According to rev-vdW-DF2, adsorbed SiF on Mo(321) has a shortest bond from adsorbate Si to surface Mo of 2.52 Å and a F-Si bond length within the adsorbate of 1.63 Å.